Calculated properties

compound & case & functional & remark & vertical 0-to-+1 level measured from the valence band maximum of 4H-SiC [eV] & reorganisation energy released in charge state +1 after vertical charge transition from 0 [eV] & ΔQ between the relaxed geometries of charge states +1 and 0 [amu^½ Å] \\
\hline
H_i near SiO2 on polar-face 4H-SiC (model 3) & 2.3 Å into the 4H-SiC from interface 2, the C face, (000-1), of 4H-SiC against SiO2, bonded to 1 C at charge +1, bonded to 3 Si at charge -1 & HSE06 hybrid DFT & one site in one model; a metastable level; this method missed its lab check; includes rebonding & 1.54 & 1.20 & 5.8 \\